With DFT-PBEsol, we obtain for a sheet of MnCrO4 (on the lattice of FeCrO4) a mean NN distance of 1.890 angstrom, a vertical height h between the lowest and highest atoms of 1.925 angstrom and a Mn-site bond length averaged over the 6 nearest neighbours of 1.890 angstrom. Calculations on cubic cadmium sulphide (F$\bar{4}$3m) ([001] axis strained uniaxially by -3%) with DFT-PBEsol yield a ρ of 4.859 g/cc, a mean NN distance of 2.523 angstrom, a minimum first-shell distance around Cd of 2.523 angstrom, a maximum first-shell Cd–neighbour separation r$_{max}$ of 2.523 angstrom and a mean ε$_{trans}$ of 1.290 %. Experiment gives unstrained CdS (cubic, F-43m) a density of 4.82 g/cm³.